DFT results

CuAl2 [I4/mcm], randomly placed Hf atoms on Al sites, 2.9 per 100 lattice sites, or 4% of the Al sites by PBEsol (remark: many defects may have changed form on relaxing) => RMS atomic displacement from lattice sites 0.13 angstrom, largest principal lattice strain in any cell vs. the perfect crystal at the same volume (±2 points) 0.7 %
Rh [Fm-3m], W randomly substituted for Rh, 5.8 for every 100 atomic sites of the perfect crystal by PBEsol => RMS atomic displacement from lattice sites 0.03 angstrom, largest principal lattice strain in any cell vs. the perfect crystal at the same volume (±2 points) 0.1 %
NiAl [Pm-3m], randomly placed Sn atoms on Al sites, 6.1 per 100 lattice sites, or 12% of the Al sites by PBEsol => RMS atomic displacement from lattice sites 0.08 angstrom, largest principal lattice strain in any cell vs. the perfect crystal at the same volume (±2 points) 0.3 %